Calculated properties

According to r²SCAN+rVV10, cubic Li2IrSb (#216) has an energy of formation of -0.5 eV per atom.
Experiment gives InAsO4 (phase not stated) a formation enthalpy of -233.8 kcal/mol (298 K). According to DFT (r2SCAN), tetragonal InAsO4 (indium(III) arsenate) (#82) has an energy of formation of -1.5 eV per atom.
According to DFT (r2SCAN), cubic Ag7O8 (#225) has an energy of formation of -0.1 eV per atom.
At the DFT (r2SCAN) level, hexagonal Ra2Pt (#186) shows an energy of formation of -0.6 eV per atom.